Simulation summary

[HSE] PtPdSi (#129), Pd_Si⁰ center, 24-atom simulation cell: density of states within about 0.4 eV of the Fermi level = 0.280 states/eV per atom